Simulation summary

PBE+D3(BJ) run on ZnSiN2 (#160), V_Si⁰, 28-atom host supercell finished: largest atomic shift in the host crystal = 0.494 Å
DFT-PBE run on Cu3Au-type MnNi3, C_i⁰, 32-atom host supercell finished: largest atomic shift in the host crystal = 0.074 Å